DFT results

1. orthorhombic O4TaV(100) surface (space group Cmmm), 9.8 Å thick film: DFT (PBEsol) avg. NN distance rNN 1.916 Å, film thickness (nucleus to nucleus) 8.904 Å, minimum interatomic distance 1.788 Å
2. monoclinic Ge4Si2Ta3 (space group C2): PET-OMat-S (machine-learned potential) softest optical mode frequency at q = 0 (negative if unstable) 89.31 cm⁻¹